Simulation summary

HfCo2 in Fd-3m by r²SCAN (remark: doubtful) -> net magnetization 0.66 μ_B/atom
BNO4 in I-4 by WC -> calculated E$_{g}$ 6.52 eV
Ba$_{2}$HfO$_{4}$ in I4/mmm by GGA-PBE -> volume per atom 17.1 Å³/atom
BaHf$_{2}$O$_{6}$Pb in P4/mmm by GGA-PBEsol (remark: doubtful) -> conduction-band effective mass 0.83 m₀